Simulation summary

We ran DFT (PBEsol) on the (101) surface of K2MnCl4Br2 (space group I4/mmm) (17.0 Å film) and found that its ionization potential (IP) is 6.3 eV. When a V_Al (q = 0) center in Ti2Co3Al (space group P4/mmm) (24-atom supercell) is calculated with PBEsol+DMFT, the largest long-lived d-shell local moment in the paramagnetic state is 0.500 Bohr magnetons and the largest instantaneous d-shell moment m_inst is 1.607 Bohr magnetons. We ran DFT-LDA on YbNiC2(010) (space group Amm2) (4.5 Å thick film) (remark: doubtful: it includes the strain energy of another functional's geometry) and found that its surface energy per unit area is 2.4 J m⁻². We ran PET-OMAD-S (machine-learned potential) on V5Ru (space group Cmmm) and found that its B0 is 199 GPa. When CaTaIr(101) (space group P4/nmm) (3.7 Å thick film) is calculated with DFT (r2SCAN), the surface energy per unit area is 1.6 J m⁻². We ran DFT (r2SCAN) on IrRh3Cu3(0001) (space group P6_3/m) (6.5 Å thick film) and found that its computed band gap is 0.0 eV. We ran hybrid DFT (HSE06) on a V_Cl (q = 0) center in Li3ClI2 (space group Imm2) (30-atom supercell) and found that its mean outward relaxation of the nearest neighbours around the defect is 0.036 Å and its maximum host-atom displacement is 0.176 Å. We ran hybrid DFT (HSE06) on a Pt_B center in AgBC4N4 (space group P-43m) (1 in every 4 substituted) and found that its computed largest energy gap near the Fermi level is 4.491 eV, its computed HOMO-LUMO gap is 0.000 eV, its total magnetic moment per cell is 1 Bohr magnetons and its largest local magnetic moment (spin contribution) is 0.150 Bohr magnetons. We ran DFT (r2SCAN) on Ca4Mg(110) (space group P-42_1c) (14.9 Å thick film) and found that its surface energy per unit area is 0.5 J m⁻². We ran DFT (PBEsol) on Na3Ba3AsSb2 (space group P-62m) and found that its Debye temperature from elastic constants is 216.3 K. We ran DFT (PBEsol) on Fe2PtNi4 (space group Cm) and found that its E_f is -0.1 eV atom⁻¹. We ran rev-vdW-DF2 on the (100) surface of Pd8SnAs2 (space group P-1) (4.5 Å film) and found that its computed band gap is 0.0 eV.